Computed values

r2SCAN meta-GGA run on orthorhombic ScNb3C4 in Cmmm finished: enthalpy of formation = -0.73 eV per atom